DFT results

We ran DFT-PBE on a (110)-oriented surface of Ni1 Pt1 Si2 (P4mm) (9.2 Å film) and found that its γ_surf is 0.76 J/m². When the (100) surface of KAgSb2S4 (C2) (6.8 Å film) is calculated with DFT-PBEsol, the γ_surf is 0.09 J/m². We ran PBE0@PBE on a (010)-oriented surface of ordered Sn0.5Ge0.5O2 (P2_1/c) (7.0 Å film) and found that its E_vac − E_CBM is 5.87 eV. When LuAlO3 (Imma) is calculated with DFT-PBEsol, the maximum zone-centre phonon frequency ω_max of the modelled cell is 756.5 1/cm. When a (001)-oriented surface of Mg1 O3 Si1 (Pnma) (4.8 Å film) is calculated with DFT-PBE, the E_vac − E_CBM is 2.73 eV. When germanium at the silicon position in a sheet of Si1 Sn1 Te1 (25% Ge) is calculated with PW91, the work function is 4.95 eV. When a neutral aluminum vacancy in Al1 Mg7 (P-6m2) (48-atom cell, Al-rich) is calculated with DFT-PBEsol (remark: doubtful), the formation energy is 0.58 eV. We ran DFT-PBEsol on a (100)-oriented surface of C1 N1 Zr2 (P4/nmm) (8.2 Å film) and found that its work function is 3.04 eV. When a (100)-oriented surface of Al1 In2 P2 Sb1 (I4mm) (7.4 Å film) is calculated with rev-vdW-DF2 (remark: doubtful: it includes the strain energy of another functional's geometry), the γ_surf is 0.54 J/m². We ran DFT-PBEsol on ordered In0.5Al0.25Ga0.25P0.75As0.25 (Amm2) and found that its atomic volume is 23.3 A^3/atom. When a (110)-oriented surface of Al2 Co1 Ru1 (P4/mmm) (8.2 Å film) is calculated with DFT-PBEsol, the work function is 4.86 eV. When ordered Al0.5Ga0.5P (P-4m2) is calculated with HSEsol (remark: doubtful: it includes the strain energy of another functional's geometry), the mixing energy relative to GaP and AlP in the F-43m structure is 3.303 meV atom⁻¹. When the (110) surface of ZnTe (F-43m) (4.4 Å film) is calculated with DFT-HSE06, the E_vac − E_CBM is 2.76 eV. In the lab, ZnTe (F-43m) shows an electron affinity of 3.5 eV (approximate value). When a neutral tungsten vacancy (next to 1 Mo and 7 W) in Mo1 W6 (C2/m) (28-atom cell, W-rich) is calculated with DFT-PBEsol, the formation energy is 3.47 eV. When a (001)-oriented surface of Ca1 I2 (Pnnm) (4.5 Å film) is calculated with HSE06@PBE, the ionisation energy is 7.42 eV. When In3P2As (P-3m1) is calculated with LAK, the DOS near EF (about ±0.4 eV) is 0.393 states/eV per atom. When a (001)-oriented surface of TiO2-II (Pbcn) (12.2 Å film) is calculated with r²SCAN+rVV10 (remark: doubtful: it includes the strain energy of another functional's geometry), the γ_surf is 1.60 J/m². When TiO2 (rutile, P42/mnm) is measured, the mean surface energy is 2.2 J/m² (anhydrous surface). When neutral interstitial sulfur in Mn1 O4 S1 (Cmcm) (36-atom cell) is calculated with DFT-PBEsol, the net μ_spin per cell is 30 μB and the maximum atom-resolved spin moment is 4.429 μB. We ran PBE+D3(BJ) on a 2D sheet of ordered Hf0.5Zr0.5SeTe (Pm) (1 layer) and found that its avg. NN distance rNN is 2.737 Å, its z_max − z_min of the atomic positions is 3.395 Å, its cell parameter a is 3.824 Å and its lattice constant b is 6.614 Å. We ran DFT-PBE on ZrTi3O8 (C2/m) and found that its atomic volume is 11.3 A^3/atom. When In2 O9 Sc4 (Cm) is calculated with DFT-PBEsol, the ρ is 5.374 g cm⁻³, the avg. NN distance rNN is 2.082 Å, the cell parameter a is 13.52 Å, the lattice constant b is 3.203 Å, the length of lattice vector c is 8.056 Å and the interaxial angle β in the conventional cell is 101.4 °. When a (001)-oriented surface of rock-salt ZrC (Fm-3m) (9.4 Å film) is calculated with WC, the DOS near EF (about ±0.2 eV) is 0.183 states/eV per atom. We ran DFT (LDA) on silicon at the boron position in a sheet of B1 N1 (under +1.6% of biaxial strain in its plane, 1 in 16) and found that its E_vac − E_CBM is 3.20 eV. We ran rVV10 on C6 Ge2 Si3 Sn1 (P-62m) and found that its calculated band gap Eg is 1.20 eV. We ran DFT (LDA) on Cu1 Ni1 (C2/m) and found that its formation energy from the elements is 0.02 eV per atom. We ran MACE-MPA-0+D3(BJ) (machine-learned potential) on Ga2 In1 N6 Sc3 (C2/m) and found that its atomic volume is 11.0 A^3/atom. We ran DFT-PBEsol on ordered Sc0.6Al0.2In0.2N (Imm2) and found that its formation energy from the elements is -1.41 eV per atom. We ran DFT (LDA) on As1 In3 N1 P1 (P3m1) and found that its DOS near EF (about ±0.4 eV) is 0.113 states/eV per atom. When a (0001)-oriented surface of Co2 Fe1 (P-3m1) (18.2 Å film) is calculated with SevenNet-0 (machine-learned potential), the γ_surf is 1.28 J/m². When a neutral fluorine vacancy in Al1 F3 (Pm-3m) (32-atom cell) is calculated with DFT (LDA), the net μ_spin per cell is 1 μB and the maximum atom-resolved spin moment is 0.098 μB. We ran DFT-HSE06 on NaCl-type SnTe and found that its calculated smallest valence-to-conduction band gap at the same k-point is 0.190 eV. When SnTe (Fm-3m) is measured, the band gap is 0.18 eV (NaCl type, 300 K). When Cs1 I9 Rb2 Sn3 (P-3m1) is calculated with PBE+D3 (remark: doubtful: it includes the strain energy of another functional's geometry), the mixing energy relative to CsSnI3 and RbSnI3 in the Pm-3m structure is -0.010 meV atom⁻¹.